First-principles data

Compound & Symmetry & Case & Functional & ⟨d$_{NN}$⟩ [angstrom] & Distance between the top and bottom atomic planes of the slab [angstrom] & Shortest interatomic contact [angstrom] \\
\hline
In$_{3}$AsSb$_{2}$ & I$\bar{4}$m2, No. 119 & (1 0 0) facet, thickness t = 6.9 Å & GGA-PBE & 2.779 & 5.256 & 2.679 \\
3R-calcium disilicide & - & (11$\bar{2}$0) facet, thickness t = 9.5 Å & r²SCAN & 2.566 & 7.847 & 2.287 \\